Calculated properties

When Ga on the Ge site (Ga_Ge) (site 2 of 3) in Ca5 Ge3 O11 in P-1, No. 2 (1 in 6) is calculated with r2SCAN, the net spin magnetisation per cell is 1 μ_B and the maximum spin magnetic moment on a single atom is 0.548 μ_B.
When Ti substituting for Pd in Pd in Fm-3m (1 in 27) is calculated with r2SCAN, the DOS near E_F (about ±0.4 eV) is 1.405 states/eV per atom.
When fcc Ni is calculated with PBEsol+DMFT, the highest long-lived on-site d-electron moment in the paramagnetic (PM) phase is 0.309 μ_B, the maximum instantaneous local moment of a d shell is 1.038 μ_B and the QP mass enhancement is 2.203.
When Al on the Ge site (Al_Ge) in Ca1 Ge1 Pt1 in P2_1/c, No. 14 (25% Al) is calculated with WC, the DOS near E_F (about ±0.4 eV) is 0.338 states/eV per atom.
We ran HSE06 on the (11-20) surface of Ba2SrZn2Ga2 in R-3m (9.0 Å film) (remark: doubtful: it includes the strain energy of another functional's geometry) and found that its surface energy is 0.60 J m⁻².
When Ta on the Sc site (Ta_Sc) in La1 Mg1 Pd4 Sc2 in R-3m, No. 166 (1 in 8) is calculated with HSE06, the substitution energy is 2.00 eV.
We ran PBEsol on Ga on the Zn site (Ga_Zn) in Be1 Te4 Zn3 in P-43m, No. 215 (1 in 12) and found that its substitution energy is 1.26 eV.
When Fe1 Ga3 Sc3 Sn2(10-10) surface in P-62m, No. 189 (18.0 Å film) is calculated with r2SCAN, the surface energy is 1.04 J m⁻².